At the r2SCAN level, neutral H$_{i}$ in Sc$_2$Pt$_9$Zn in P4/mmm (24 atoms per supercell) shows an electronic DOS in a window of about ±0.4 eV centered on the Fermi energy of 0.590 states/eV per atom.
According to r2SCAN, a neutral C vacancy (next to 1 Ta, 2 W and 3 Zr) in Zr2TaWC4 in P2/m (32-atom cell) has an electronic DOS in a window of about ±0.4 eV centered on the Fermi energy of 0.254 states/eV per atom.
At the vdW-DF2 level, SrAg$_3$Al$_2$ in P6/mmm shows an electronic DOS in a window of about ±0.4 eV centered on the Fermi energy of 0.500 states/eV per atom.
At the r2SCAN level, Co$_{Cu}$ in Rh$_2$Cu in P-3m1 (on 1 of 9 sublattice sites) shows an electronic DOS in a window of about ±0.4 eV centered on the Fermi energy of 1.182 states/eV per atom, an electron spin polarization in an energy window around E$_F$ of -1.98 % and a maximum atom-resolved spin moment of 2.157 Bohr magnetons.
At the AM05 level, neutral V$_{As}$ in Nb$_6$FeAs$_2$ in P31m (27 atoms per supercell) shows an electronic DOS in a window of about ±0.4 eV centered on the Fermi energy of 0.748 states/eV per atom.
At the r2SCAN+SOC level, Sc substituting for Ca (3-fold site) in Ca8Pt5Au in I-4 (1 in 16) shows an electronic DOS in a window of about ±0.4 eV centered on the Fermi energy of 0.433 states/eV per atom.
According to BEEF-vdW, Ti$_2$TaNbAl$_{12}$ in P4/mmm has an electronic DOS in a window of about ±0.4 eV centered on the Fermi energy of 0.314 states/eV per atom.
According to HSE06, Sc3TiN4 in Cmmm has an electronic DOS in a window of about ±0.4 eV centered on the Fermi energy of 0.158 states/eV per atom.